Calculated properties

r2SCAN+rVV10 predicts that a free-standing ZrO₂ slab (parent phase: monoclinic P21/c, orientation: (011), cation layers: 8) (1 NH₃ adsorbed on each surface per 38 Å² cell) (remark: not checked against measurements; sensitive to the arrangement of H) has an abs(E_vac(top face) − E_vac(bottom face)) of 0.01 eV and an IE shift vs. bare film (from bulk Ev, avg. of both faces) of -0.18 eV. LDA on r2SCAN+rVV10 geometries predicts that a free-standing HfO₂ slab (parent phase: monoclinic P21/c, orientation: (111), cation layers: 5) (1 HF adsorbed on each surface per 49 Å² cell) (remark: not checked against measurements; sensitive to the arrangement of H) has an abs(E_vac(top face) − E_vac(bottom face)) of 0.00 eV. r2SCAN on r2SCAN+rVV10 geometries gives a free-standing rutile (P42/mnm) TiO₂(100) slab with 6 cation layers (cell: 2×2, cell area: 54 Å², H₂O uptake: 3 per face per cell) (remark: not checked against measurements; sensitive to the arrangement of H) an abs(E_vac(top face) − E_vac(bottom face)) of 0.00 eV. PBEsol on r2SCAN+rVV10 geometries predicts that a free-standing Hf₀.₅Zr₀.₅O₂ slab (parent phase: monoclinic P21/c, orientation: (1̄11), cation layers: 5) (Hf and Zr on alternating planes, each surface covered with 3 HCl per 44 Å² cell) (remark: not checked against measurements; sensitive to the arrangement of H) has an abs(E_vac(top face) − E_vac(bottom face)) of 0.00 eV.